First-principles data

Q: What does DFT-HSE06 give for La5Zn2Sn (space group I4/mcm) (remark: doubtful: it includes the strain energy of another functional's geometry)?
A: The ΔHf is -0.4 eV per atom.

Task: estimate the DFT (LDA) result for B1 yttrium(III) nitride ((110)-plane biaxial strain: -1.6%) (remark: without LO-TO splitting).
Answer: maximum zone-center phonon frequency (no LO-TO splitting) 265 1/cm

Task: estimate the WC result for AgAl (space group Cmmm) (remark: doubtful: it includes the strain energy of another functional's geometry).
Answer: ΔHf 0.1 eV per atom

Task: estimate the DFT-r2SCAN result for SnGeSi4N8 (space group Pm) (uniaxial [100] strain of +1%, laterally clamped).
Answer: me* 0.43 m_e

Q: What does optPBE-vdW give for TiWCo5IrAl4 (space group Pmmm) (remark: doubtful: it includes the strain energy of another functional's geometry)?
A: The ΔHf is -0.4 eV per atom.

Q: What does SevenNet-l3i5 (machine-learned potential) give for W2HfVN4 (space group R3m) (remark: doubtful: it relaxed to a cell whose proportions differ from the given one's by over 8%)?
A: The ΔHf is -0.7 eV per atom.

Task: estimate the LAK result for Zr3Ir (space group Pm-3n) (at the lattice parameters of Nb3Ir).
Answer: density of states within about 0.2 eV of the Fermi energy 1.060 states/eV per atom

Task: estimate the r2SCAN+D3(BJ) result for C10H10Cl2CdN6O2 (space group P-1) (at 2 GPa).
Answer: maximum distance from Cd to its first-shell neighbors 2.580 angstrom and volume change -7.949 %